[r²SCAN ΔSCF] InGaZnO4 in the amorphous phase, O atom (neighbours Ga at 1.85 Å (which has 4 O), In at 2.05 Å (5 O), Zn at 2.09 Å (5 O); 2.68 Å from the defect) at an O vacancy (charge +2; the missing O was bonded to 1 In, 1 Ga and 1 Zn; nearest metals Ga at 2.3 Å, In at 2.5 Å, Zn at 2.7 Å, Ga at 2.7 Å and Ga at 3.2 Å) (remark: not checked against measurements; a learned potential made the glass; without the cell's charged background, about 0.2 eV higher per unit of positive charge): O 1s BE shift vs. mean O BE of the defect-free film = 0.18 eV
[rev-vdW-DF2//r²SCAN+rVV10] XeF2 on amorphous SiO2 with 4.1 Si-CH3 groups/nm², coverage 0.69 per nm², reacted: split into Xe (unbound), CH3F (with CH3 from the surface, unbound) and F (on Si), 2 Xe-F bonds opened (remark: not checked against measurements; one small patch, and a learned potential made the glass; other products may be lower): reactive adsorption energy from the gas (negative if exothermic) = -6.04 eV